First-principles data

## SrPuO4 (C2/m)
r2SCAN meta-GGA results
elastic modulus c11: 177 GPa
elastic modulus c12: 122 GPa
elastic modulus c13: 88.2 GPa
elastic modulus c22: 214 GPa
elastic modulus c23: 96.9 GPa
elastic modulus c33: 212 GPa

## HfRhCu2 (I4/mmm)
r2SCAN meta-GGA results
elastic modulus c11: 256 GPa
elastic modulus c12: 177 GPa
elastic modulus c13: 136 GPa
elastic modulus c33: 227 GPa
elastic modulus c44: 98.4 GPa
elastic modulus c66: 37.5 GPa

## linarite (PbCu(SO4)(OH)2)
r2SCAN+rVV10 results
elastic modulus c44: 20.8 GPa
elastic modulus c55: 20.4 GPa
elastic modulus c66: 8.4 GPa
elastic modulus c15: -0.6 GPa
elastic modulus c25: 6.8 GPa
elastic modulus c35: 6.8 GPa

## La3RhPd2In2Sn (Amm2)
r2SCAN meta-GGA results
elastic modulus c11: 121 GPa
elastic modulus c12: 75.5 GPa
elastic modulus c13: 72.9 GPa
elastic modulus c22: 113 GPa
elastic modulus c23: 61.4 GPa
elastic modulus c33: 112 GPa

## RhP3O9 (P-1)
r2SCAN meta-GGA results
elastic modulus c45: 1.0 GPa
elastic modulus c46: -2.1 GPa
elastic modulus c56: -8.6 GPa

## K2BiF5 (Pnma)
r2SCAN meta-GGA results
elastic modulus c44: 17.3 GPa
elastic modulus c55: 10.9 GPa
elastic modulus c66: 18.5 GPa

## hetaerolite (zinc manganese oxide)
r2SCAN+U results
elastic modulus c11: 307 GPa
elastic modulus c12: 91.9 GPa
elastic modulus c13: 113 GPa
elastic modulus c33: 192 GPa
elastic modulus c44: 67.4 GPa
elastic modulus c66: 39.5 GPa

## La2Rh5B4 (Fmmm)
r2SCAN meta-GGA results
elastic modulus c11: 366 GPa
elastic modulus c12: 113 GPa
elastic modulus c13: 104 GPa
elastic modulus c22: 276 GPa
elastic modulus c23: 134 GPa
elastic modulus c33: 342 GPa